* Si(100)-(2×1)-H phase with all dimers doubly occupied as H–Si–Si–H, band of the Si-C stretch of CH2 bonded to C and Si (mixed with the skeletal bend at Si bonded to C, two Cl and Si; one mode per cell) at the reacting site after the step Si-H* + Si(nPr)Cl3 → Si-Si(nPr)Cl2* + HCl, cell area 1.2 nm²: rev-vdW-DF2 (remark: the product may have lower forms) mean length of the stretching bonds 1.873 Å
* β-Si<sub>3</sub>N<sub>4</sub>(0001) with 6.0 NH<sub>2</sub>/nm² and 6.0 NH/nm², band of the symmetric N-H stretch of weakly hydrogen-bonded NH2 bonded to Si (one mode per cell) at the reacting site after the step N-H* + SiMe2(NMe2)2 → N-SiMe(NMe2)2* + CH4, cell area 1.5 nm²: rev-vdW-DF2 (remark: the product may have lower forms) mean length of the stretching bonds 1.024 Å
* (101)-oriented alpha-cristobalite SiO<sub>2</sub> with 4.9 Q3 Si-OH surface sites per nm², band of the O-H stretch of OH bonded to Si (3 modes per cell) at the reacting site after the step Hf-O-H* + ZrCl4 → Hf-O-ZrCl3* + HCl (earlier: HfCl4 binds at O-H and loses Cl as HCl, then H2O replaces the grafted group's Cl with OH, releasing HCl (three times)), cell area 1.6 nm²: rev-vdW-DF2 (remark: the product may have lower forms) mean length of the stretching bonds 0.976 Å
* TiN(111), with a full layer of O in the places of the next N, band of the symmetric Ti-O stretch of O bonded to three Ti (the highest in wavenumber of 3 such; one mode per cell), cell area 0.9 nm²: r2SCAN+rVV10 (remark: an idealized termination) mean length of the stretching bonds 1.957 Å, Cartesian force constant between the bond's two atoms (along the bond) 3.6 eV/Å²
* NH<sub>2</sub>/H-terminated AlN(10-10) (one NH<sub>2</sub> on each surface Al, one H on each surface N), band of the C-H stretch of CH3 bonded to N (the 2nd highest in wavenumber of 3 such; 2 modes per cell) at the reacting site after the step N-H* + Hf(NEtMe)4 → N-Hf(NEtMe)3* + HNEtMe, cell area 0.9 nm²: r2SCAN+rVV10 (remark: the product may have lower forms) mean length of the stretching bonds 1.101 Å
* dimerized Ge(100)-(2×1) slab with one Ge–OH and one Ge–H bond per dimer (all Ge–OH on the same side of the row), band of the antisymmetric Hf-N stretch of N bonded to two C and Hf (mixed with the rock of CH3 bonded to N; one mode per cell) at the reacting site after the step O-H* + Hf(NMe2)4 → O-Hf(NMe2)3* + HNMe2, cell area 1.3 nm²: rev-vdW-DF2 (remark: the product may have lower forms) mean length of the stretching bonds 2.030 Å
* H:Si<sub>0.5</sub>Ge<sub>0.5</sub>(100)-2×1 with both atoms of every dimer singly H-terminated, band of the Si-H stretch of SiH bonded to two Ge and Si (one mode per cell) at the reacting site before the step Si-H* + MoO2Cl2 → Si-MoO2Cl* + HCl, cell area 1.2 nm²: GGA-PBEsol (remark: one random arrangement of the alloy) mean length of the stretching bonds 1.507 Å
* hydroxylated α-Al2O3(0001), with 15.3 bridging OH per nm², band of the O-H stretch of hydrogen-bonded OH bonded to two Al (2 modes per cell) at the reacting site before the step O-H* + HfI4 → O-HfI3* + HI, 1.4 nm² cell: r2SCAN+rVV10 mean length of the stretching bonds 0.973 Å, Cartesian force constant between the bond's two atoms (along the bond) 43.7 eV/Å², hydrogen-bond length from H to O 2.08 Å
* hydroxylated m-HfO<sub>2</sub>(-111) surface (OH coverage: 2.3 nm⁻² terminal, 2.3 nm⁻² bridging), band of the symmetric Si-C stretch of CH3 bonded to Si (one mode per cell) at the reacting site after the step O-H* + SiMe3Cl → O-SiMe3* + HCl, cell area 1.3 nm²: rev-vdW-DF2 (remark: the product may have lower forms) mean length of the stretching bonds 1.882 Å